BaO3PbSn [Cc, monoclinic]
functional: LDA
remark: doubtful: it includes the strain energy of another functional's geometry
E_mix (ref. BaSn2O3 and BaPb2O3, both C2/c): -7.663 meV per atom